DFT results

According to r2SCAN, Ti$_2$CrPd$_9$ [P4/mmm] has a Ti 3d projected DOS at the Fermi level (states/eV per Ti atom) of 0.74, a Cr 3d projected DOS at the Fermi level (states/eV per Cr atom) of 1.44 and a Pd 4d projected DOS at the Fermi level (states/eV per Pd atom) of 0.38.
According to r2SCAN, Mg$_7$In$_4$Sn [P$\bar{3}$m1] has a wavelength of the dip in R(λ) of 530 nm and a reflectance at the dip of 79 %.
At the r2SCAN level, ordered Sr$_{0.5}$Ca$_{0.5}$Zr$_4$P$_6$O$_{24}$ [P$\bar{1}$] shows a conduction-band effective mass 18° off the ac-plane normal of 9.2 mₑ and an electron effective mass along a direction 7° from [100] of 31 mₑ.
At the r2SCAN+U level, CaNi$_2$(PO$_4$)$_2$ [C2/c] shows a formation energy relative to the convex hull of 12 meV atom⁻¹ and a volumetric mass density of 3.77 g/cc.
According to r2SCAN+rVV10, K$_2$CaMgBr$_6$ [P2$_1$/c] has an electron mass parallel to the b-axis of 0.33 mₑ, a m$_e$* at 10° from the ab-plane normal of 0.36 mₑ and an electron effective mass along a direction 10° from [100] of 0.37 mₑ.
According to r2SCAN, Sm$_2$Fe$_3$Si$_5$ [P4/mnc] has a largest local spin moment inside an atomic sphere, neglecting 4f moments of 1.06 μB and a total energy of the lowest non-AM ordering minus that of the lowest AM ordering of -1.6 meV per magnetic atom.
According to r2SCAN, YAl2Ge2 [P-3m1] has a width of the hyperbolic frequency range of 0.51 eV and an absorptive part ε$_2$ of the interband dielectric function averaged from 800 to 2500 nm of 16.
At the r2SCAN level, ZnIn$_2$GaSn$_2$ [Ibam] shows a C$_{abs}$/V of a small sphere in water (400–700 nm) of 6.0 μm²/μm³ and a C$_{abs}$/V of a small sphere in water (700–1350 nm) of 2.5 μm²/μm³.